Compound  Case  Functional  Remark  Initial-state Zn 1s core-level binding energy shift relative to the Zn average in the defect-free film [eV]  Initial-state ΔBE(Zn 1s) vs. the same atom without the defect [eV]
amorphous InGaZnO4 with a low mass density of 4.75 g cm⁻³  Zn atom (neighbours O at 1.96, 1.96 and 2.15 Å; H at 1.73 Å; nearest metal Zn at 2.63 Å; 1.73 Å from the defect) at an O vacancy holding one H (charge +1; as H on metal; the missing O was bonded to 2 In and 1 Ga; nearest metals Ga at 1.9 Å, In at 2.4 Å, In at 2.9 Å, Zn at 3.3 Å and Zn at 4.0 Å)  r2SCAN meta-GGA  not checked against measurements; a learned potential made the glass; without the cell's charged background, about 0.2 eV higher per unit of positive charge; with the core hole its sign may differ  0.76  0.23